When Cu₂MgMn₃O₈ (P4₃32) (transition: Curie) is calculated with HSE06 fit to orders, the mean-field estimate of the Curie point from J_ij fitted to HSE06 spin-configuration energies is 137 K, the Weiss temperature θ from exchange constants fitted to HSE06 spin-configuration energies is 137 K, the HSE06 spin-wave bandwidth from exchange constants fitted to magnetic orderings is 35 meV and the spin-wave stiffness constant from a fit to HSE06 energies of magnetic configurations is 31 meV Å². As measured, CuMg0.5Mn1.5O4 (alloy, spinel, Fd-3m) has a Curie-Weiss temperature of 45 K (treated at 900 C in O2, furnace cooled). When NaFeCr₄S₈ (F4̄3m) (transition: Curie) is calculated with HSE06 fit to orders, the mean-field estimate of the Curie point from J_ij fitted to HSE06 spin-configuration energies is 405 K, the Weiss temperature θ from exchange constants fitted to HSE06 spin-configuration energies is -178 K, the HSE06 spin-wave bandwidth from exchange constants fitted to magnetic orderings is 92 meV and the spin-wave stiffness constant from a fit to HSE06 energies of magnetic configurations is 191 meV Å².